DFT results

We ran MACE-MPA-0 (machine-learned potential) on CrTiSi2C4 [P3m1] and found that its frequency of the lowest Γ-point optical mode (negative values denote imaginary frequencies) is 92.06 cm-1.
When Mo4STe7 [P3m1] is calculated with rVV10, the frequency of the lowest Γ-point optical mode (negative values denote imaginary frequencies) is 15.13 cm-1.
We ran r²SCAN on Pb3SnO6 [R-3] (uniaxially strained by +1% along [11-20]) and found that its frequency of the lowest Γ-point optical mode (negative values denote imaginary frequencies) is 62.11 cm-1, its average electronic part of the relative permittivity is 6.488 and its zero-frequency electronic refractive index (directional average) is 2.547.
We ran PBEsol on LiGaCl4 [I-4] and found that its frequency of the lowest Γ-point optical mode (negative values denote imaginary frequencies) is 51.20 cm-1.